Simulation summary

crystal & space group & functional & result \\
\hline
C3 Ge1 Si1 Sn5 & Cm & HISS & density of states within about 0.4 eV of the Fermi level 0.033 states/eV per atom; energy of mixing from Sn5GeSi4 and Sn5GeC4 in the Imm2 structure 103.3 meV/atom \\
Au1 Ca1 Zn2 & R3m & MS0 & volume 21 Å³ per atom \\